First-principles data

DFT-r2SCAN run on am-InGaZnO4, Ga atom (bonded to 4 O; 3.60 Å from the defect) at an O vacancy holding one H (charge -1; as H on metal; the missing O was bonded to 1 Ga and 3 Zn; nearest metals Zn at 1.8 Å, Zn at 1.9 Å, Zn at 2.0 Å, Ga at 3.0 Å and In at 3.3 Å) (remark: not checked against measurements; a learned potential made the glass; it may ionize in a larger cell; metals trap two of the electrons, and in HSE06 such forms are almost never as stable as charge +1; without the cell's charged background, about 0.2 eV higher per unit of positive charge; with the core hole its sign may differ) finished: initial-state Ga 1s binding-energy shift (relative to its element's mean in the defect-free film) = -0.05 eV, initial-state Ga 1s binding-energy shift (relative to the same atom without the defect) = -0.26 eV